crystal	space group	method	lattice-mismatch strain for the best symmetry-conserving match to a diamond(001) substrate [%]	minimal coincident interface area with diamond(001) within 2% mismatch [Å²]	ε_misfit for the best simple lattice match to diamond(001) without symmetry breaking [%]	misfit strain for the best simple match to diamond(001) [%]
SrTa2Ir2	I4/mmm	DFT-r2SCAN	12.7	82	12.7	12.7